Simulation summary

With RPBE on rescaled r2SCAN geometries, we obtain for F trapped at a vacancy of W in ditungsten carbide (W2C) (P-31m) (remark: not checked against measurements) a log₁₀ c_v for 50% F trapping at 100 °C (c_v in vacancies per host atom) of -26.7, a log₁₀ c_v for 50% F trapping at 400 °C (c_v in vacancies per host atom) of -14.8 and a log₁₀ c_v for 50% F trapping at 800 °C (c_v in vacancies per host atom) of -9.3.